Task: estimate the r2SCAN with HSE06 band edges result for NiAl deposited on InAs(110) (remark: this method failed a lab check: a barrier's change between two contacts on one III–V crystal; this method failed a lab check: a barrier's change between two nitrides or other such compounds on Si or Ge).
Answer: electron barrier -0.495 eV and hole barrier 0.744 eV

Task: estimate the r2SCAN+rVV10 with HSE06 band edges result for the tetragonal TaP(001)/tetragonal SnO2(110) contact (remark: this method failed a lab check: a barrier's change between two metals on one substrate).
Answer: electron barrier -0.525 eV and hole barrier 3.38 eV

Q: What does DFT-r2SCAN give for IrErB4 (space group Pbam) (remark: 4f moments left out)?
A: The magnetic moment is 0.00 μB per atom.

Q: What does r2SCAN+rVV10 give for Pm-3m RuAl(110) on P63mc BeO(11-20)?
A: The shortest distance across is 2.02 Å and the interface dipole is 0.733 eV.

Q: What does r2SCAN+rVV10 give for R-3c GaF3(11-20) on P42/mnm GeO2(100)?
A: The work of separation is 1.83 J/m², the shortest distance across is 1.89 Å and the interface dipole is 0.986 eV.

Q: What does HSE06 with r2SCAN's spin-orbit shift give for the MoO3/HfNBr vdW heterojunction (remark: unreliable, as it has next to no gap)?
A: The calculated lower sheet's gap is 2.97 eV and the calculated upper sheet's gap is 3.04 eV.

Q: What does r2SCAN+rVV10 give for TiO2(112) [I4_1/amd] deposited on tetragonal Cu2HgGeS4(001)?
A: The work of separation is 0.424 J/m², the shortest distance across is 2.11 Å and the interface dipole is 0.402 eV.

Q: What does r2SCAN+rVV10 give for trigonal MgBr2(0001) deposited on hexagonal WSe2(0001)?
A: The work of separation is 0.225 J/m², the shortest distance across is 3.67 Å and the interface dipole is -0.0586 eV.

Q: What does r2SCAN+rVV10 with HSE06 band edges give for the cubic MgS(100)/tetragonal AgTcO4(001) heterojunction?
A: The valence offset (film less substrate) is 1.58 eV and the conduction offset (film less substrate) is 2.89 eV.

Q: What does derived from HSE06 and from an estimate of the branch point (r2SCAN+rVV10) give for Ga15InCdHg7O32 (space group R3m)?
A: The shifted height of the branch point above the conduction-band bottom is 0.82 eV.

Task: estimate the r2SCAN+rVV10 result for β-MoTe2(001) deposited on cubic NaCl(110) (remark: this method failed a lab check: work of separation).
Answer: work of separation 0.217 J/m²

Q: What does r2SCAN with HSE06 band edges give for PtGe deposited on SiGe(100)?
A: The electron barrier is 0.894 eV and the hole barrier is 0.140 eV.